Simulation summary

Formula & Space group & Theory & Remark & Result \\
\hline
Ca(AsF6)2 & I-42d & DFT-r2SCAN & signs depend on the cell's orientation & Pockels tensor component r41 0.41 pm/V; Pockels tensor component r63 -0.11 pm/V \\
La3ZnAlS7 (lanthanum zinc aluminum sulfide) & P63, no. 173 & DFT-r2SCAN & signs depend on the cell's orientation & Pockels tensor component r33 0.77 pm/V; Pockels tensor component r13 -0.70 pm/V; Pockels tensor component r51 0.32 pm/V; Pockels tensor component r41 -0.16 pm/V \\
ZnGaAlS4 (zinc gallium aluminum sulfide) & I-4, no. 82 & DFT-r2SCAN & signs depend on the cell's orientation & Pockels tensor component r63 -2.07 pm/V; Pockels tensor component r41 -1.98 pm/V; Pockels tensor component r51 0.27 pm/V; Pockels tensor component r13 0.20 pm/V \\
CdZn4Se5 & R3m & DFT-r2SCAN & signs depend on the cell's orientation & Pockels tensor component r33 -3.44 pm/V; Pockels tensor component r22 2.25 pm/V; Pockels tensor component r51 1.52 pm/V; Pockels tensor component r13 1.38 pm/V \\
MgGaAlTeSe3 & P1, no. 1 & r²SCAN and r²SCAN+rVV10 & signs depend on the cell's orientation & Pockels tensor component r41 3.28 pm/V; Pockels tensor component r52 3.20 pm/V; Pockels tensor component r63 2.76 pm/V; Pockels tensor component r11 1.14 pm/V; Pockels tensor component r53 1.06 pm/V; Pockels tensor component r23 0.81 pm/V \\
CuH10C10P2O2I & C2 & r²SCAN and r²SCAN+rVV10 & signs depend on the cell's orientation & Pockels tensor component r52 -0.38 pm/V; Pockels tensor component r43 0.22 pm/V \\
Ag3Ge5P6 & I-43m, no. 217 & DFT-r2SCAN & signs depend on the cell's orientation & Pockels tensor component r41 0.51 pm/V \\
BaB4S7 & Pmn21, no. 31 & DFT-r2SCAN & signs depend on the cell's orientation & Pockels tensor component r33 1.49 pm/V; Pockels tensor component r51 -1.11 pm/V; Pockels tensor component r13 -0.67 pm/V; Pockels tensor component r23 -0.67 pm/V; Pockels tensor component r42 -0.51 pm/V \\
ZnH4C4O4 & C2 & DFT-r2SCAN & signs depend on the cell's orientation & Pockels tensor component r52 -0.21 pm/V; Pockels tensor component r61 -0.10 pm/V \\
BaSr3Sb2O & I4mm, no. 107 & r²SCAN and r²SCAN+rVV10 & signs depend on the cell's orientation & Pockels tensor component r33 3.29 pm/V; Pockels tensor component r13 -2.92 pm/V; Pockels tensor component r51 -2.38 pm/V \\
In4P6N12S & Cm & DFT-r2SCAN & signs depend on the cell's orientation & Pockels tensor component r11 -7.18 pm/V; Pockels tensor component r21 -4.24 pm/V; Pockels tensor component r31 -3.43 pm/V; Pockels tensor component r51 -3.09 pm/V; Pockels tensor component r13 -2.45 pm/V; Pockels tensor component r62 -1.20 pm/V \\
intermetallic YNbPt2Sn2 & Pmn21, no. 31 & DFT-r2SCAN & signs depend on the cell's orientation & Pockels tensor component r51 0.40 pm/V; Pockels tensor component r33 0.28 pm/V; Pockels tensor component r13 0.25 pm/V; Pockels tensor component r23 0.04 pm/V; Pockels tensor component r42 0.00 pm/V \\
tetragonal SiS2 & I-42d & DFT-r2SCAN & signs depend on the cell's orientation & Pockels tensor component r41 -2.44 pm/V; Pockels tensor component r63 -2.38 pm/V \\
ordered CuGa0.5Al0.5Se2 & I-4, no. 82 & DFT-r2SCAN & signs depend on the cell's orientation & Pockels tensor component r41 2.25 pm/V; Pockels tensor component r63 2.16 pm/V; Pockels tensor component r13 0.28 pm/V; Pockels tensor component r51 0.26 pm/V \\
BaYMgNbO6 & P1, no. 1 & DFT-r2SCAN & signs depend on the cell's orientation & Pockels tensor component r11 -1.34 pm/V; Pockels tensor component r23 -0.87 pm/V; Pockels tensor component r31 -0.80 pm/V; Pockels tensor component r61 -0.58 pm/V; Pockels tensor component r42 -0.53 pm/V; Pockels tensor component r63 -0.46 pm/V \\
Ag3SnF7 (silver tin fluoride) & Cm, no. 8 & DFT-r2SCAN & signs depend on the cell's orientation & Pockels tensor component r53 -0.84 pm/V; Pockels tensor component r31 0.64 pm/V; Pockels tensor component r13 -0.62 pm/V; Pockels tensor component r33 -0.25 pm/V \\